amorphous gallium-zinc oxide (1:5 Ga:Zn), O atom (neighbours Ga at 1.83 Å (which has 3 O), Zn at 1.99 Å (4 O), Zn at 2.20 Å (5 O), Zn at 2.21 Å (5 O); 2.95 Å from the defect) at an O vacancy with one H 3.4 Å away (charge 0; as H on metal; the missing O was bonded to 1 Ga and 3 Zn; the metals nearest to the vacant site are Ga at 1.6 Å, Zn at 1.9 Å, Zn at 2.4 Å, Zn at 2.5 Å and Zn at 3.3 Å); LAK on r2SCAN geometries (remark: a learned potential made the glass; the structure isn't a minimum in HSE06; this form is never the stable one in HSE06); local s spin magnetization inside the PAW sphere 0.005 electrons; spin-up minus spin-down p occupancy of the atom's PAW sphere 0.068 electrons
amorphous indium-zinc oxide (2:1 In:Zn), In atom (neighbours O at 2.10, 2.11, 2.21, 2.25 and 2.35 Å; nearest metal Zn at 3.09 Å; 2.03 Å from the defect) at an O vacancy with one H 3.6 Å away (charge 0; as H on metal; the missing O was bonded to 3 In; the metals nearest to the vacant site are In at 2.0 Å, In at 2.0 Å, In at 2.7 Å, In at 3.4 Å and In at 3.5 Å); r2SCAN meta-GGA (remark: a learned potential made the glass; it may ionize in a larger cell; this form is never the stable one in HSE06); local s spin magnetization inside the PAW sphere 0.024 electrons; spin-up minus spin-down p occupancy of the atom's PAW sphere 0.020 electrons; d component of the site-projected spin magnetisation (PAW sphere) 0.007 electrons
amorphous In-Ga-Zn-O (In:Ga:Zn = 5:1:6), In atom (neighbours O at 2.13, 2.13, 2.14, 2.15 and 2.22 Å; nearest metal Ga at 3.10 Å; 2.49 Å from the defect) at an O vacancy with one H 4.0 Å away (charge 0; as H on metal; the missing O was bonded to 4 Zn; the metals nearest to the vacant site are Zn at 1.7 Å, Zn at 1.9 Å, Zn at 2.0 Å, In at 2.5 Å and Zn at 3.2 Å); LAK on r2SCAN geometries (remark: a learned potential made the glass; it may ionize in a larger cell; this form is never the stable one in HSE06); local s spin magnetization inside the PAW sphere 0.004 electrons; spin-up minus spin-down p occupancy of the atom's PAW sphere 0.002 electrons; d component of the site-projected spin magnetisation (PAW sphere) 0.001 electrons
amorphous gallium-zinc oxide (5:1 Ga:Zn), O atom (neighbours Ga at 1.81 Å (which has 4 O), Ga at 1.85 Å (5 O), Zn at 1.95 Å (4 O); 3.09 Å from the defect) at an O vacancy holding one H (charge 0; as H on metal; the missing O was bonded to 2 Ga and 2 Zn; nearest metals Zn at 1.8 Å, Ga at 1.9 Å, Ga at 2.0 Å, Zn at 2.2 Å and Ga at 3.3 Å); LAK on r2SCAN geometries (remark: a learned potential made the glass; it may ionize in a larger cell; this form is never the stable one in HSE06); local s spin magnetization inside the PAW sphere 0.007 electrons; spin-up minus spin-down p occupancy of the atom's PAW sphere 0.054 electrons
amorphous In-Ga-Zn-O (In:Ga:Zn = 1:2:1), H atom (neighbours Zn at 1.68 Å (which has 4 O), In at 2.02 Å (4 O); nearest O at 2.69 and 2.78 Å) at an O vacancy holding one H (charge 0; as H on metal; the missing O was bonded to 1 In, 1 Ga and 1 Zn; nearest metals Ga at 1.8 Å, Zn at 2.2 Å, In at 2.5 Å, Zn at 3.2 Å and Ga at 3.2 Å); LAK on r2SCAN geometries (remark: a learned potential made the glass; this form is never the stable one in HSE06); local s spin magnetization inside the PAW sphere 0.011 electrons
amorphous InGaZnO4 of low density (4.75 g/cm³), In atom (neighbours O at 2.09, 2.11, 2.14, 2.14 and 2.29 Å; nearest metal Ga at 3.08 Å; 3.05 Å from the defect) at an O vacancy with two H 3.0 Å away (charge +1; as H2; the missing O was bonded to 1 Ga and 2 Zn; the metals nearest to the vacant site are Ga at 1.8 Å, Zn at 2.6 Å, Zn at 2.8 Å, In at 3.1 Å and Ga at 3.7 Å); HSE06 on r2SCAN geometries (remark: a learned potential made the glass; the structure isn't a minimum in HSE06; this form is never the stable one in HSE06); local s spin magnetization inside the PAW sphere -0.001 electrons; spin-up minus spin-down p occupancy of the atom's PAW sphere -0.001 electrons; d component of the site-projected spin magnetisation (PAW sphere) 0.001 electrons
amorphous In-Ga-Zn-O (In:Ga:Zn = 3:1:1), In atom (neighbours O at 2.07, 2.15, 2.21 and 2.34 Å; nearest metal In at 3.02 Å; 2.2 Å from the defect) with the most spin in its sphere at an O vacancy holding one H (charge 0; as H on metal; the missing O was bonded to 1 In and 3 Zn; nearest metals Zn at 2.0 Å, Zn at 2.0 Å, In at 2.2 Å, Zn at 2.8 Å and In at 3.0 Å); HSE06 on r2SCAN geometries (remark: a learned potential made the glass; it may ionize in a larger cell; this form is never the stable one in HSE06); local s spin magnetization inside the PAW sphere 0.083 electrons; spin-up minus spin-down p occupancy of the atom's PAW sphere 0.046 electrons; d component of the site-projected spin magnetisation (PAW sphere) 0.007 electrons
amorphous In-Ga-Zn-O (In:Ga:Zn = 2:3:1), H atom (neighbours Zn at 1.72 Å (which has 4 O), In at 1.93 Å (3 O); nearest O at 2.43 and 2.47 Å) at an O vacancy holding one H (charge 0; as H on metal; the missing O was bonded to 2 In, 1 Ga and 1 Zn; nearest metals In at 2.0 Å, Zn at 2.2 Å, Ga at 2.4 Å, In at 2.9 Å and Ga at 3.5 Å); r2SCAN meta-GGA (remark: a learned potential made the glass; it may ionize in a larger cell; this form is never the stable one in HSE06); local s spin magnetization inside the PAW sphere 0.029 electrons
amorphous indium-zinc oxide (1:5 In:Zn), Zn atom (neighbours O at 1.88, 1.93 and 2.02 Å; nearest metal In at 2.79 Å; 2.87 Å from the defect) at an O vacancy holding one H (charge 0; as H on metal; the missing O was bonded to 2 In and 1 Zn; nearest metals Zn at 2.0 Å, In at 2.1 Å, In at 2.6 Å, Zn at 2.8 Å and Zn at 3.0 Å); r2SCAN meta-GGA (remark: a learned potential made the glass; it may ionize in a larger cell; this form is never the stable one in HSE06); local s spin magnetization inside the PAW sphere 0.045 electrons; spin-up minus spin-down p occupancy of the atom's PAW sphere 0.056 electrons; d component of the site-projected spin magnetisation (PAW sphere) 0.010 electrons
amorphous In-Ga-Zn-O (In:Ga:Zn = 2:1:1), H atom (neighbours Ga at 1.63 Å (which has 4 O), Zn at 1.91 Å (4 O); nearest O at 2.35 and 2.44 Å) at an O vacancy with one H 3.2 Å away (charge 0; as H on metal; the missing O was bonded to 2 Ga and 1 Zn; the metals nearest to the vacant site are Ga at 1.8 Å, In at 1.9 Å, Zn at 1.9 Å, Ga at 3.2 Å and Ga at 3.3 Å); LAK on r2SCAN geometries (remark: a learned potential made the glass; this form is never the stable one in HSE06); local s spin magnetization inside the PAW sphere 0.001 electrons
amorphous indium-gallium oxide (2:1 In:Ga), O atom (neighbours Ga at 1.89 Å (which has 5 O), In at 2.18 Å (6 O), In at 2.24 Å (5 O), In at 2.26 Å (6 O); 3.58 Å from the defect) at an O vacancy holding one H (charge 0; as H on metal; the missing O was bonded to 2 In and 2 Ga; nearest metals In at 1.8 Å, Ga at 2.1 Å, In at 2.5 Å, Ga at 2.9 Å and In at 3.0 Å); HSE06 on r2SCAN geometries (remark: a learned potential made the glass; it may ionize in a larger cell; this form is never the stable one in HSE06); local s spin magnetization inside the PAW sphere 0.006 electrons; spin-up minus spin-down p occupancy of the atom's PAW sphere 0.046 electrons
amorphous indium-gallium oxide (1:5 In:Ga), H atom (neighbours Ga at 1.72 Å (which has 4 O), In at 1.84 Å (4 O); nearest O at 2.38 and 2.42 Å) at an O vacancy with one H 3.9 Å away (charge 0; as H on metal; the missing O was bonded to 1 In and 2 Ga; the metals nearest to the vacant site are Ga at 1.8 Å, In at 1.8 Å, Ga at 2.3 Å, In at 3.3 Å and Ga at 3.5 Å); HSE06 on r2SCAN geometries (remark: a learned potential made the glass; this form is never the stable one in HSE06); local s spin magnetization inside the PAW sphere 0.001 electrons